{"compound": "rutile-phase TiO2 containing 2 Al in place of Ti and 1 vacant O site per 8 formula units", "system": "lowest arrangement found, (101) film strained 50% of the way to the lattice of RuO2, space group P1, the ideal rutile cell's axes, single domain at 0 K and fixed strain", "method": "DFT-LDA", "remark": "the same calculation in r2SCAN+rVV10 missed its lab check; r2SCAN+rVV10 missed a lab check of how strain shifts anatase's soft mode; undoped rutile TiO2 comes out much too soft", "polarization induced by 1 MV/cm (normal to the film, in the softer sense) [μC/cm²]": 5.15, "energy density stored at 1 MV/cm (normal to the film, in the softer sense) [J/cm³]": 2.57}